[LAK on r²SCAN geometries] bismuth-doped diamond (Fd-3m, 1.56% of C sites substituted, 2.8×10²¹ cm⁻³), periodic array of neutral dopants, at the undoped r2SCAN lattice, no spin-orbit coupling (remark: not checked against measurements; its carriers are neither clearly free nor bound): mean energy of the Bi s level in the conduction band (above the valence band edge) = 4.51 eV, bottom of the Bi s level in the conduction band (above the valence band edge) = 3.93 eV, top of the Bi s level in the conduction band (above the valence band edge) = 4.74 eV, filling of the Bi s level in the conduction band = 22 %, share on Bi of the Bi s level in the conduction band = 33 %